First-principles data

Compound & Symmetry & System & Functional & Remark & Formation energy E$_f$ [eV] \\
\hline
orthorhombic ruthenium diboride & - & neutral ruthenium-site vacancy, 24-atom cell, B-rich & WC & doubtful: it includes the strain energy of another functional's geometry & 3.4 \\
MgCdZnO$_3$ & Cm & neutral magnesium-site vacancy, under +1% of biaxial strain in the (11-20) plane, 24-atom cell, from the pure elements & PET-OMat-S (machine-learned potential) & - & 7.1 \\
GeCr2SiTe6 & R3 & neutral Cr vacancy (site 2 of 2), 30-atom cell, from the pure elements & rVV10 & - & 1.8 \\
Al$_5$PAs$_3$Sb & R3m & neutral antimony-on-arsenic antisite defect (site 2 of 3), 70-atom cell, from the pure elements & PBEsol & - & 0.8 \\
SnSiGe$_2$ & R3m & neutral germanium-site vacancy (next to 1 Si and 3 Sn), 28-atom cell, from the pure elements & PBEsol & - & 1.2 \\
Ga3AlP3As & R3m & neutral Al vacancy, 32-atom cell, from the pure elements & revPBE & doubtful: it includes the strain energy of another functional's geometry & 4.3 \\
marcasite-type iron diselenide & - & neutral selenium self-interstitial, 24-atom cell, Se-rich & WC & doubtful: it includes the strain energy of another functional's geometry & 4.4 \\
orthorhombic SiSe2 & Ibam & neutral Si vacancy, 36-atom cell, Si-rich & SevenNet-l3i5+D3(BJ) (machine-learned potential) & - & 3.0 \\
MgZnSn$_2$O$_6$ & R3 & neutral tin-site vacancy (site 1 of 2), 40-atom cell, from the pure elements & PBEsol & - & 10.2 \\
ScNbC$_2$ & R-3m & neutral oxygen interstitial, 28-atom cell, from the pure elements & LDA & doubtful: it includes the strain energy of another functional's geometry & -0.4 \\
YNbO4 & P21 & neutral O vacancy (site 4 of 4), 24-atom cell, from the pure elements & PBEsol & - & 5.3 \\
rock salt magnesium sulfide & - & neutral sulfur self-interstitial, 32-atom cell, Mg-rich & PET-MAD-S 1.6 (machine-learned potential) & doubtful: the cell, or its vacuum, may be too small for this result & 6.2 \\
ThAu & Cmcm & neutral hydrogen interstitial, under +1.5% of biaxial strain in the (001) plane, 24-atom cell, Au-rich & r2SCAN & - & -0.9 \\
germanium & P-3m1 & neutral germanium self-interstitial, 36-atom cell, from the pure elements & PBEsol & doubtful & 2.4 \\
MgZn$_3$O$_4$ & Amm2 & neutral magnesium-on-zinc antisite defect (site 1 of 2), 32-atom cell, from the pure elements & PBEsol & - & -2.4 \\
WMoSe$_4$ & C2/m & neutral tungsten-on-selenium antisite defect (site 4 of 4), 24-atom cell, from the pure elements & PET-OMAD-S (machine-learned potential) & doubtful: it includes the strain energy of another functional's geometry & 5.6 \\
TlAlSSe & R3m & neutral sulfur-site vacancy, 28-atom cell, from the pure elements & PBEsol & - & 2.4 \\
Ga$_4$Al$_4$P$_3$As$_5$ & Pm & neutral aluminum-on-arsenic antisite defect (site 1 of 5), 32-atom cell, from the pure elements & r2SCAN & doubtful: it includes the strain energy of another functional's geometry & 3.5 \\
ZrTaB$_4$ & P6/mmm & neutral tantalum-site vacancy, 24-atom cell, from the pure elements & PBEsol & - & 2.9 \\
In4Te5S & Cm & neutral Te vacancy (site 2 of 3), 30-atom cell, from the pure elements & PET-OMat-S (machine-learned potential) & - & 1.5 \\
BST50 & Cm & neutral titanium-site vacancy (site 2 of 2), 30-atom cell, from the pure elements & MACE-MPA-0+D3(BJ) (machine-learned potential) & - & 14.1 \\
2H-tungsten diselenide & - & neutral tungsten-site vacancy, 24-atom cell, Se-rich & PBE & doubtful: it includes the strain energy of another functional's geometry & 2.9 \\
TiCoSi & P31m & neutral silicon-site vacancy (next to 3 Co and 6 Ti), 27-atom cell, from the pure elements & PET-OMat-S (machine-learned potential) & - & 3.3 \\
In$_4$Al$_3$GaSe$_{12}$ & R3 & neutral indium-site vacancy (site 3 of 4), 40-atom cell, from the pure elements & PBE & - & 3.6 \\
MgSnO$_2$ & Pm & neutral magnesium-on-tin antisite defect (site 1 of 3), 24-atom cell, from the pure elements & rev-vdW-DF2 & - & -2.1 \\
CaPbTi2O6 & P4mm & neutral Pb-on-Ca antisite, 40-atom cell, from the pure elements & MS2 & doubtful: it includes the strain energy of another functional's geometry & 4.2 \\
In$_8$PAs$_7$ & R3 & neutral phosphorus-on-arsenic antisite defect (site 2 of 3), 32-atom cell, from the pure elements & PBE & - & 0.0 \\
titanium nitride & I4/mmm & neutral nitrogen-site vacancy, under -4.5% of biaxial strain in the (001) plane, 32-atom cell, N-rich & LDA & - & 3.0 \\
Ga$_2$AlN$_3$ & Imm2 & neutral aluminum-on-gallium antisite defect, 30-atom cell, from the pure elements & PBEsol & - & -1.7 \\
HfSiO4 & I-4m2 & neutral Si-on-Hf antisite, under +1% of biaxial strain in the (001) plane (on the ordered crystal's own axes), 24-atom cell, from the pure elements & MACE-MPA-0 (machine-learned potential) & - & 2.7 \\
PtCuAl4 & R-3m & neutral Al vacancy (4-fold site), 24-atom cell, from the pure elements & AM05 & doubtful: it includes the strain energy of another functional's geometry & 2.2 \\
Sn$_3$Si$_5$ & Cmm2 & neutral silicon-site vacancy (site 3 of 3), 32-atom cell, Si-rich & PET-OMat-S (machine-learned potential) & - & 1.5 \\